Simulation summary

formula	system	functional	remark	shortest Cu–Cu bond length [Å]	d_max(Cu–Cu) [Å]	r(Cu_surf–In_ads) [Å]
bare Cu(111)	surface Cu atom (bonded to 9 Cu, and to In of the adsorbate; level with the adsorbate-free surface's top heavy atom; one of 3 alike) beside reacted InMe3 (split into CH3In (on Cu) and 2 × CH3 (on Cu)), coverage 1.14 per nm²	r2SCAN+rVV10	other products may be lower	2.45	2.58	2.54